Computed values

| Crystal | System | Method | Remark | ⁷¹Ga quadrupole coupling constant (C_Q) [MHz] | Quadrupole asymmetry parameter η |
|---|---|---|---|---|---|
| InGaZnO₄ in a low-density amorphous state at 5.53 g/cm³ | Ga atom (neighbours O at 1.84, 1.86, 1.86 and 1.87 Å; nearest metal In at 3.01 Å; 2.39 Å from the defect) at interstitial H (charge +1; as a hydroxyl; nearest metals Ga at 2.4 Å, Ga at 2.5 Å, In at 2.7 Å, Ga at 2.8 Å and In at 3.5 Å) | HSE06 on r2SCAN geometries | such values missed their lab check; a learned potential made the glass | -17.4 | 0.69 |